First-principles data

compound & symmetry & method & remark & magnetization M [μB per atom] \\
\hline
orthorhombic LiMg$_4$GaO$_6$ & Fmmm & HSE & - & 0.00 \\
orthorhombic CoPO$_3$F & Cmc2$_1$ & r2SCAN+U+rVV10 & - & 0.00 \\
triclinic Sr$_2$Sn(Se$_4$)(OH)$_6$·6H$_2$O & P$\bar{1}$ & r2SCAN+rVV10 & - & 0.00 \\
cubic ScPtAs & F$\bar{4}$3m & r²SCAN & - & 0.00 \\
normal spinel MgAl$_2$O$_4$ & - & r2SCAN+rVV10 & - & 0.00 \\
tetragonal Tl$_2$BeGeTe$_4$ & I$\bar{4}$2m & r2SCAN+rVV10 & - & 0.00 \\
orthorhombic AgSH & Fdd2 & r²SCAN & - & 0.00 \\
hexagonal SrHgSn & P6$_3$mc & r²SCAN & - & 0.00 \\
monoclinic Tl$_3$HgNbO$_5$ & Cm & r2SCAN+rVV10 & - & 0.00 \\
trigonal MnZrBr$_6$ & P$\bar{3}$1c & r2SCAN+U+rVV10 & - & 0.00 \\
monoclinic Sr$_2$FeTaO$_6$ & P2$_1$/c & r²SCAN & - & 0.00 \\
tetragonal HgF$_2$ & I4$_1$/amd & r²SCAN & - & 0.00 \\
Eu2HIF2 & P-3m1, No. 164 & r2SCAN+rVV10 & - & 2.33 \\
BeCO3 & Pma2 & PBE0 & - & 0.00 \\
cubic Li$_2$Cr$_3$SbO$_8$ & P4$_3$32 & r2SCAN+U & the magnetic order is undecided & 0.21 \\
Dion–Jacobson RbNdTa$_2$O$_7$ & P4/mmm & r²SCAN & 4f moments left out & 0.00 \\
monoclinic YbNi$_2$H$_6$ & C2/m & r²SCAN & the magnetic order is undecided & 0.00 \\
monoclinic Ca$_2$InRuO$_6$ & C2/m & r²SCAN & - & 0.00 \\
GaSbO4 & Cmmm & r²SCAN & - & 0.00 \\
rhombohedral LiTaN$_2$ & R$\bar{3}$m & GGA-PBE & - & 0.00 \\
hexagonal BaPb$_5$ & P6/mmm & r2SCAN+rVV10 & - & 0.00 \\
rhombohedral pyrochlore La$_3$Co$_2$Sb$_3$O$_{14}$ & - & r2SCAN+U & the magnetic order is undecided & 0.00 \\
orthorhombic RuP$_4$H$_4$ & C222$_1$ & r²SCAN & - & 0.00 \\
monoclinic SiI$_2$Cl & C2/m & rev-vdW-DF2 & - & 0.00 \\